Calculated properties

Calculations on a defect pair of C at the O position and Ga at the Zr position in baddeleyite (ZrO₂) (charge +2, spin 1/2, on the O site with 3 Zr at a mean 2.09 Å, about C1 symmetry, nucleus: Zr with 6 O at 2.02 to 2.28 Å and 1 C at 2.68 Å, 2.68 Å from the atom with the most spin) with DFT-HSE06 yield a quadrupole interaction constant eQV_zz/h for zirconium-91 of -61.3 MHz, an EFG asymmetry parameter η of 0.22, a Voronoi atomic spin population ρ of 0.146 electrons, a local s-channel spin population (PAW-sphere projection) of 0.009 electrons, a N_p↑ − N_p↓ in the atom's PAW sphere of 0.003 electrons and an atomic d spin population ρ_d (PAW sphere) of 0.075 electrons.